Computed values

Formula, Symmetry, Case, Functional, Remark, Isotropic part of the ¹⁷O hyperfine tensor [MHz], b(¹⁷O) in A∥ = a + 2b [MHz], Electric quadrupole interaction constant eQV_zz/h of O-17 [MHz], Voronoi spin population of the atom [electrons]
α-quartz SiO2, P3221, "interstitial Si, charge +3, spin 1/2, about C1 symmetry, nucleus: O with 2 Si at 1.60 to 1.62 Å, 3.28 Å from the atom with the most spin", DD-PBE0 on HSE06 geometries, this charge is never the stable one, -6.73, -2.04, -5.31, 0.017